PBEsol+DMFT predicts that TiTa₂W₃ intermetallic (space group P4/mmm, #123) has a largest lasting magnetic moment of any d shell in the paramagnetic regime of 0.130 μ_B, an instantaneous d-shell moment (maximum over sites) of 1.593 μ_B and a mass enhancement m*/m of 1.030.
r2SCAN meta-GGA predicts that MgZrIrAl intermetallic (space group F4̄3m, #216) has a harmonic average of the effective mass of holes over crystal directions of 0.602 m_0.
SevenNet-0 (machine-learned potential) gives Ba4As2BrI (space group R-3m) a volume per atom of 41.0 Å^3/atom.
HISS gives PbSn₄GeSi₂ (space group Cm, #8) a N(E) within ~0.4 eV of EF of 0.045 states/eV per atom.
GGA-PBEsol gives ZrHf₂CN₂ (space group P3m1, #156) ([112̄0] axis strained uniaxially by +1.5%) a lowest Γ-point phonon frequency excluding acoustic modes (imaginary reported as negative) of 99.42 1/cm.
GGA-PBEsol gives ordered In₀.₇₅Al₀.₂₅P₀.₅Sb₀.₅ (space group P3m1, #156) a stiffness matrix element C44 of 19.52 GPa, a Poisson's ratio νH in the Hill approximation of 0.310, an empirical-model Hv of 3.514 GPa, a longitudinal wave velocity of the polycrystalline aggregate of 4.131 km/s, a polycrystalline transverse sound velocity of 2.168 km/s and a ΘD (elastic) of 236.7 K.
r2SCAN meta-GGA gives HfV₃CN₃ (space group I4mm, #107) a volume per atom of 9.6 Å^3/atom.
r2SCAN meta-GGA gives TiNH (space group F4̄3m, #216) a volume per atom of 8.4 Å^3/atom.
GGA-PBEsol predicts that thallium sodium titanium telluride (Tl₂Na₂TiTe₄) (space group C222, #21) has a calculated lowest direct band-gap energy E_dir of 1.266 eV.
GGA-PBEsol gives Ag₁₀CoNi intermetallic (space group I4/mmm, #139) a N(E) within ~0.4 eV of EF of 0.613 states/eV per atom, a spin polarisation in the vicinity of the Fermi level of -49.98 %, a GH of 39.42 GPa, a VRH-averaged elastic modulus E of 107.3 GPa, a stiffness matrix element C11 of 162.6 GPa and a stiffness matrix element C12 of 106.3 GPa.
DFT-LDA predicts that Mn3PdC (space group Pm-3m) (remark: not the ground state) has a magnetic moment per atom of 0.00 μB per atom.
GW (G₀W₀@PBEsol) gives vanadium carbide (VC₂) (space group P6/mmm, #191) (constrained to the VB₂ lattice) a calculated Eg of 0.00 eV.